Simulation summary

* Ba2SnPbO6 in C2/m, No. 12: MACE-MPA-0 (machine-learned potential) (remark: doubtful: the cell and its end members may not have kept one structure) mixing enthalpy with respect to Imma BaPbO3 and Imma BaSnO3 8.321 meV per atom